{"compound": "rhombohedral GaS", "space_group": "R3m", "method": "HSE06", "calculated E_g (monolayer) [eV]": 3.27}
{"compound": "Co(C10H8N2)(C2O4)", "space_group": "C2", "method": "HSE06", "calculated E_g (monolayer) [eV]": 2.52}
{"compound": "orthorhombic IPaS2", "space_group": "Pmmn", "method": "HSE06", "calculated E_g (monolayer) [eV]": 2.02}
{"compound": "trigonal At2Ti", "space_group": "P-3m1", "method": "r²SCAN+rVV10", "calculated E_g (monolayer) [eV]": 0.84, "calculated monolayer direct band gap [eV]": 1.00, "calculated energy gap of an isolated layer including spin–orbit effects [eV]": 0.78}
{"compound": "monoclinic ordered HfSe1.5S1.5", "space_group": "Pm", "method": "HSE06", "calculated E_g (monolayer) [eV]": 1.34}
{"compound": "monoclinic MnNiS4", "space_group": "C2/m", "method": "HSE06", "calculated E_g (monolayer) [eV]": 0.74}
{"compound": "trigonal Cl3I4Nb3Te", "space_group": "P3m1", "method": "HSE06", "calculated E_g (monolayer) [eV]": 1.68}
{"compound": "BiZr4Te3", "space_group": "Pmmn", "method": "r²SCAN+rVV10", "calculated E_g (monolayer) [eV]": 0.00}
{"compound": "hexagonal S2Sn", "space_group": "P63mc", "method": "HSE06", "calculated E_g (monolayer) [eV]": 2.46}
{"compound": "rhombohedral Cl6Cu2Re", "space_group": "R-3", "method": "HSE06", "calculated E_g (monolayer) [eV]": 2.26}
{"compound": "monoclinic CI2N2Sr2", "space_group": "C2/m", "method": "HSE06", "calculated E_g (monolayer) [eV]": 5.20}
{"compound": "PtTiS4", "space_group": "C2/m", "method": "HSE06", "calculated E_g (monolayer) [eV]": 1.32}
{"compound": "monoclinic C14H16FeN2O6", "space_group": "P21/c", "method": "r²SCAN+rVV10", "calculated E_g (monolayer) [eV]": 1.24}
{"compound": "monoclinic FO4Sb3", "space_group": "Cc", "method": "r²SCAN+rVV10", "calculated E_g (monolayer) [eV]": 2.61, "calculated monolayer direct band gap [eV]": 2.75}
{"compound": "rhombohedral AlBa2Pt2", "space_group": "R-3m", "method": "r²SCAN+rVV10", "calculated E_g (monolayer) [eV]": 0.00}
{"compound": "PdTe2", "space_group": "P-3m1", "method": "HSE06", "calculated E_g (monolayer) [eV]": 0.44}
{"compound": "rhombohedral C2TeY4", "space_group": "R-3m", "method": "r²SCAN+rVV10", "calculated E_g (monolayer) [eV]": 0.00}
{"compound": "monoclinic B2H4Li2O8", "space_group": "P21/c", "method": "HSE06", "calculated E_g (monolayer) [eV]": 6.08}
{"compound": "monoclinic Ag2Br8NaOs", "space_group": "P2/m", "method": "HSE06", "calculated E_g (monolayer) [eV]": 0.35}
{"compound": "monoclinic C4H9CuNO3", "space_group": "P21/c", "method": "r²SCAN+rVV10", "calculated E_g (monolayer) [eV]": 1.86, "calculated monolayer direct band gap [eV]": 1.88}
{"compound": "rhombohedral Ba2PdZn", "space_group": "R3m", "method": "r²SCAN+rVV10", "calculated E_g (monolayer) [eV]": 0.00}
{"compound": "Ba4In2O7", "space_group": "Cmcm", "method": "r²SCAN+rVV10", "calculated E_g (monolayer) [eV]": 1.45, "calculated monolayer direct band gap [eV]": 1.54}
{"compound": "trigonal P2Pd3S2Se6", "space_group": "P-3m1", "method": "r²SCAN+rVV10", "calculated E_g (monolayer) [eV]": 1.60, "calculated monolayer direct band gap [eV]": 1.79}
{"compound": "orthorhombic CoSe4Ta", "space_group": "Pmn21", "method": "r²SCAN+rVV10", "calculated E_g (monolayer) [eV]": 0.00}